Crystal; Symmetry; Case; Method; Remark; Result
ordered Mg0.25Hg0.5Zn0.25Te; R3m; R3m chemical order, 10% hetero-pairs; DFT-r2SCAN; -; enthalpy of formation -0.48 eV atom⁻¹
RbMg4Sb3; P4/mmm; -0.5% [001] uniaxial strain; DFT-PBEsol; -; mean atomic volume 30.3 A^3/atom
Sc2RuIr; Fm-3m; -; PBEsol+DMFT; -; "highest long-lived on-site d-electron moment in the paramagnetic (PM) phase 0.066 μB; maximum instantaneous local moment of a d shell 1.417 μB; quasiparticle mass renormalisation 1.037"
MgIn2SnAs4; Aem2; -; DFT-HSE06; -; enthalpy of formation -0.38 eV atom⁻¹
C7H3F2As; P2_1/m; -; HSE06+D3; -; "minimum first-shell distance around As 1.654 Å; maximum distance from As to its first-shell neighbors 1.654 Å"
Zr4Pt7Ge6; Im-3m; at 5 GPa; PET-OMAD-S (machine-learned potential); -; mean atomic volume 16.1 A^3/atom
Bi2Si2O7; C2/m; (001) plane strained biaxially by +0.5%; DD-r2SCANH; -; calculated VBM–CBM gap 4.26 eV
COS; R3m; -; r2SCAN+rVV10; -; mean atomic volume 19.8 A^3/atom
PtNi2In4; R-3m; +3% [0001] uniaxial strain; DFT-r2SCAN; -; calculated VBM–CBM gap 0.00 eV
HfMo3C2N2; R-3m; -; HISS; doubtful: it relaxed to a cell whose proportions differ from the given one's by over 8%; mean density of states in a window of roughly ±0.2 eV centred on E_F 0.562 states/eV per atom
LaRuPbSi; P2_1/m; +2% [010] uniaxial strain; optB88-vdW; -; mean density of states in a window of roughly ±0.2 eV centred on E_F 0.395 states/eV per atom
NbMnAl; P6_3/mmc; ferromagnetic (11-20) planes stacked antiferromagnetically; DFT-PBEsol; -; mean atomic volume 14.6 A^3/atom
Ca4Cu8PbGeAs6; I-42m; -; DFT-r2SCAN; -; enthalpy of formation -0.53 eV atom⁻¹
Be2Ge; Fm-3m; -; DFT-r2SCAN; -; enthalpy of formation 0.22 eV atom⁻¹
ordered Ga0.875Al0.125Te0.375Se0.625; P3m1; -; HSE06+D3(BJ); doubtful: it includes the strain energy of another functional's geometry; enthalpy of formation -0.55 eV atom⁻¹
Ir2PtGa3; P4/mmm; -; DFT-PBEsol; -; enthalpy of formation -0.43 eV atom⁻¹
BaPdP2; Cmcm; -; DFT-PBEsol; -; mean density of states in a window of roughly ±0.2 eV centred on E_F 0.341 states/eV per atom
TiNbZn4; F-43m; (001) biaxial strain, ε_∥ = -4.5%, ε_⊥ = 0; OFR2; -; mean density of states in a window of roughly ±0.2 eV centred on E_F 0.979 states/eV per atom
tetragonal scheelite BiVO4; -; (001) biaxial strain, ε_∥ = +1.6%, ε_⊥ = 0; DSH; -; calculated lowest direct band-gap energy E_dir 4.232 eV
InAs7O12; P1; -; HSE06+D3(BJ); doubtful; conduction-band effective mass 1.66 m_e
Ga4TeSe3; R3m; -; SCAN+rVV10; doubtful: it includes the strain energy of another functional's geometry; enthalpy of formation -0.52 eV atom⁻¹
RhLiZnGa; Pm; +1.5% [001] uniaxial strain; MVS; -; mean density of states in a window of roughly ±0.2 eV centred on E_F 0.267 states/eV per atom
SrCaFeN2; C2/m; -0.75% uniaxial strain along [100]; DFT-HSE06; -; "maximum distance from N to its first-shell neighbors 1.957 Å; average lateral strain 0.111 %"
MgCd3Zn2S6; P3m1; -; DFT-HSE06; -; conduction-band effective mass 0.21 m_e
CuFeBi; P4/nmm; -0.8% [001] uniaxial strain; PET-OMat-S (machine-learned potential); -; mean atomic volume 17.8 A^3/atom
ordered Ba1.5Sr0.5FeO3; C2; -; MACE-MPA-0 (machine-learned potential); -; mean atomic volume 17.6 A^3/atom
Y3PbB; Pm-3m; -; DFT-PBEsol; -; enthalpy of formation -0.47 eV atom⁻¹
cubic SrTaO3; -; (110) plane strained biaxially by +1.5%; AM05; -; calculated VBM–CBM gap 0.00 eV
Pt6Ag2Zn; Fmmm; +3.6% biaxial strain in the (001) plane; M11-L; -; mean density of states in a window of roughly ±0.2 eV centred on E_F 0.511 states/eV per atom
NpAs2; P4/nmm; -; DFT (LDA); -; enthalpy of formation -0.39 eV atom⁻¹
CsTaCl6; C2/m; -; DFT-PBEsol; -; calculated VBM–CBM gap 2.73 eV
CuAgCdGeSe2Te2; P1; -; DFT-HSE06; -; calculated VBM–CBM gap 0.69 eV